PET-OMat-S (machine-learned potential) predicts that Zr2AlC MAX phase (space group P63/mmc) has a formation energy of -0.70 eV/atom.